DFT results

## β-silicon nitride, titanium-for-silicon substitution complexed with a nitrogen-site vacancy, q = +3, N site (3 × Si, 1.73 Å)
r2SCAN results
Bader charge of N (mean over 3 atoms 1.9 Å from the defect's centre): -1.99 e
Bader charge of Si (mean over 2 atoms 2.9 Å from the defect's centre): 3.09 e
Bader charge of N (one atom 3.1 Å from the defect's centre): -2.28 e
Bader charge of N (mean over 2 atoms 3.2 Å from the defect's centre): -2.30 e
Bader charge of Si (mean over 2 atoms 3.3 Å from the defect's centre): 3.08 e
Bader charge of N (one atom 3.3 Å from the defect's centre): -2.27 e

## diamond cubic silicon, substitutional gold dopant complexed with a substitutional sulfur dopant, charge 0, spin 1/2, about Cs symmetry, nucleus: Si with 4 Si at 2.32 to 2.36 Å, 3.83 Å from the atom with the most spin, mean of 2 alike
HSE06 results
remark: the isotropic part lacks core polarization
principal ²⁹Si hyperfine value (smallest in size): -17.0 MHz
principal ²⁹Si hyperfine value (middle in size): -17.2 MHz
principal ²⁹Si hyperfine value (largest in size): -24.5 MHz

## titanium trialuminide (100) in I4/mmm, No. 139, D022 structure, 15.3 Å slab, relaxed in the 1×1 surface cell, cleaved between planes 1.91 Å apart, Ti and Al outermost on both faces, Al atom 1.91 Å below the outermost atom
r2SCAN results
remark: r2SCAN probably overstates the clean faces' magnetism
outward displacement from the bulk site: 0.03 Å
lateral displacement from the bulk site: 0.00 Å
Bader charge: -0.25 e
shortest Al-Al distance: 2.704 Å

## amorphous indium gallium oxide with an atomic In:Ga ratio of 2:1, Ga atom (neighbours O at 1.85, 1.90 and 1.98 Å; H at 1.57 Å; nearest metal Ga at 3.10 Å; 1.57 Å from the defect) at interstitial H (charge -1; as H on metal; nearest metals Ga at 1.6 Å, In at 2.5 Å, In at 2.8 Å, In at 3.0 Å and Ga at 3.2 Å)
HSE06 on r2SCAN geometries results
remark: such values missed their lab check; a learned potential made the glass; usually not the lowest form at this charge; the sign means little, as η is near 1
quadrupole coupling C_Q of ⁷¹Ga: 22.4 MHz
field-gradient asymmetry η: 0.99

## bare Ge(100) p(2×2) surface with tilted dimers, N atom (bonded to H and 2 C) of intact adsorbed pyrrole, 0.78 nm⁻² coverage
HSE06 ΔSCF on r2SCAN+rVV10 geometries results
remark: less sure, as electrons probably drifted into a level that the hole pulls down
core-level N 1s binding energy (from the vacuum level of the adsorbate-free surface, calibrated to one measured line): 405.50 eV

## iridium oxide in P4₂/mnm, No. 136, Ar at a vacancy trap on the Ir sublattice, Ar coordination: 6 O, includes vacancy creation, reference states: gaseous Ar, pure element for removed Ir
r2SCAN+rVV10 on rescaled r2SCAN geometries results
remark: not checked against measurements
solution energy (without zero-point energy): 8.49 eV
solution energy (with zero-point energy from r2SCAN): 8.54 eV

## clean Al(111), ordered monolayer of the thiol C11H25NS (R-SH → RS* + ½ H2, R = 11-aminoundecyl), Γ = 4.15 molecules nm⁻², 2/cell
BEEF-vdW on rev-vdW-DF2 geometries results
remark: not checked against measurements; a thicker slab binds a little more weakly
reaction energy per molecule (from the uncoated surface and the gas, negative if favourable): -1.78 eV

## LiNbO3-type lithium tantalate, lead-for-lithium substitution, each chemical potential set to the energy per atom of the pure element
r2SCAN with HSE06 band edges results
remark: not checked against measurements
formation energy with Fermi level in mid gap: 3.53 eV
most stable charge with Fermi level in mid gap: 1 e